Q: What does TASK give for interstitial H near the interface of Si3N4 on the polar faces of Al0.25Ga0.75N (5.0 Å into the amorphous Si3N4 from interface 1, the metal face, (0001), of Al0.25Ga0.75N against Si3N4, bonded to 1 N at charge +1, bonded to 1 Si at charge -1) (remark: one site in one model; one charge is only metastable; its depth differs with its charge; the same calculation in HSE06 missed its lab check)?
A: The energy of the +1/0 transition level relative to the valence-band edge of Al0.25Ga0.75N is 4.41 eV.